Simulation summary

## monoclinic CaThI6 [No. 12], atomically thin sheet, 1 monolayer
r²SCAN+D3(BJ) results
E_vac − E_CBM: 3.42 eV

## Fr2SnI4, (100) film, about 12 Å thick (on the ordered crystal's own axes)
HSE06 hybrid DFT results
E_vac − E_CBM: 3.05 eV

## MgAgInSe3 [Cm], (010) surface, 6.4 Å film
r2SCAN meta-GGA results
E_vac − E_CBM: 4.07 eV

## tetragonal SrInAlTe4 [No. 125], (100) face, 4.1 Å thick film
HSE06 hybrid DFT results
E_vac − E_CBM: 3.45 eV

## In2S3 [R-3c], (11-20) surface, 9.9 Å film
optPBE-vdW results
E_vac − E_CBM: 5.93 eV

## orthorhombic BeHgS2 [No. 31], (010) face, 22.9 Å thick film
HISS results
E_vac − E_CBM: 3.82 eV

## monoclinic ordered Ge0.75Si0.25 [No. 11], (010) face, film thickness: 11.8 Å, termination: H
LAK results
E_vac − E_CBM: 3.12 eV

## rhombohedral CsIBr2 [No. 166], (11-20) face, 16.1 Å thick film
r²SCAN+SOC results
E_vac − E_CBM: 3.89 eV

## Zn2SnSiAs4 [I-42m], (100) surface, 11.4 Å film
DFT (PBEsol) results
E_vac − E_CBM: 4.65 eV

## orthorhombic Ag2GeTe3 [No. 44], (100) face, 8.9 Å thick film
HSE12s+SOC results
remark: doubtful: this k-mesh is coarse for a metal
E_vac − E_CBM: 4.39 eV

## LiCl [F-43m], (110) surface, 7.7 Å film
r2SCAN meta-GGA results
E_vac − E_CBM: 1.27 eV

## monoclinic KAuS3 [No. 15], (001) face, 3.4 Å thick film
r2SCAN meta-GGA results
E_vac − E_CBM: 2.67 eV

## tetragonal CuIn2AsSe2 [No. 119], (100) face, 8.4 Å thick film
GAM results
E_vac − E_CBM: 4.33 eV

## CsHS [I4/m], (101) surface, 18.0 Å film
DFT (PBEsol) results
E_vac − E_CBM: 1.08 eV

## GeAsSe, P-on-As substitution in a sheet, 1-in-12 replacement
DFT (PBEsol) results
E_vac − E_CBM: 4.23 eV

## tetragonal Li2O [No. 136], (001) face, 4.6 Å thick film
DFT (PBEsol) results
E_vac − E_CBM: 2.13 eV

## trigonal ordered GaP0.5Sb0.5 [No. 156], (11-20) face, 6.1 Å thick film
HSE12+SOC results
E_vac − E_CBM: 4.25 eV

## monoclinic HfPtSe3Te [No. 8], atomically thin sheet, 1 monolayer
HSE06+D3(BJ) results
remark: doubtful
E_vac − E_CBM: 4.48 eV

## ScSeS [P-1], (010) surface, 9.6 Å film
HISS results
E_vac − E_CBM: 3.68 eV

## monoclinic Sr2Mn2SnO8 [No. 12], (110) face, 5.2 Å thick film
r²SCAN+rVV10 results
E_vac − E_CBM: 3.32 eV

## BeTl2SiTe4, (100) slab, ≈8-Å-thick layer with the outermost Te substituted by Se, indices in the ordered crystal's lattice basis
DFT (PBEsol) results
E_vac − E_CBM: 5.02 eV

## tetragonal BeCdO2 [No. 122], (110) face, 6.5 Å thick film
HSE03 results
E_vac − E_CBM: 3.56 eV

## rhombohedral MgCu2Se2 [No. 166], (11-20) face, 11.7 Å thick film
MVS results
E_vac − E_CBM: 3.72 eV

## tetragonal U2N2Te [No. 139], (101) face, 11.0 Å thick film
HSE06 hybrid DFT results
remark: doubtful
E_vac − E_CBM: 1.63 eV

## PbSnSe2, atomically thin sheet
HSEsol results
remark: doubtful
E_vac − E_CBM: 4.78 eV

## tetragonal MgBeSe2 [No. 122], (110) face, 6.0 Å thick film
r2SCAN meta-GGA results
E_vac − E_CBM: 3.18 eV

## monoclinic TiGeO4 [No. 12], (100) face, 14.0 Å thick film
DFT-LDA results
E_vac − E_CBM: 4.52 eV

## monoclinic AlBN2 [No. 7], (010) face, 5.6 Å thick film
r2SCAN meta-GGA results
E_vac − E_CBM: 2.05 eV

## ScSiSe3, Tl-on-Si substitution in a sheet, 1-in-8 replacement
r²SCAN+D3(BJ) results
E_vac − E_CBM: 5.33 eV

## tetragonal Cs2PtHgBr6 [No. 139], (100) face, 3.9 Å thick film
HSE12 results
E_vac − E_CBM: 3.71 eV

## monoclinic Pt3Se4Te2 [No. 8], atomically thin sheet, 2-layer slab
r²SCAN+D3(BJ) results
remark: doubtful
E_vac − E_CBM: 4.17 eV

## orthorhombic BiF3, (100) face, 13.0 Å thick film
r2SCAN meta-GGA results
E_vac − E_CBM: 2.73 eV